Computed values

| compound | symmetry | theory | formation energy from the elements [eV atom⁻¹] |
|---|---|---|---|
| RbKCdSiS₄ | I-4 | r²SCAN | -1.16 |
| Ba₂ZnGaH₉ | R3 | GGA-PBE | -0.26 |
| NaAuTe | P6₃/mmc | r²SCAN+rVV10 | -0.57 |
| Ba3Sr2CaO6 | Pmm2 | r²SCAN | -2.85 |
| NaTmPb₂ | P4/mmm | r²SCAN | -0.37 |
| KCo2Sb2 | I4/mmm | r²SCAN+rVV10 | -0.09 |
| NaLi₂PH₂ | Pmc2₁ | r²SCAN+rVV10 | -0.44 |
| SnGeO₃ | C2/m | r²SCAN | -1.66 |
| MgPoF6 | R-3 | r²SCAN | -2.88 |
| GeAsTe | R-3m | vdW-DF3-opt2 | -0.03 |
| YBi₂O₄Cl | P4/mmm | LDA | -2.34 |
| MgHfBi | I4/mmm | r²SCAN | -0.28 |